According to r2SCAN, Hg (space group P6/mmm, No. 191) has a Hg 5d orbital occupancy per atom of 10 and a mean energy of the filled mercury 5d states measured from the Fermi level of -6.89 eV. At the r2SCAN level, ScNi6In6 (space group Immm) shows a ⟨V_Bader⟩(Sc) of 12.1 Å3, a ⟨V_Bader⟩(Ni) of 13.8 Å3 and a ⟨V_Bader⟩(In) of 18.8 Å3.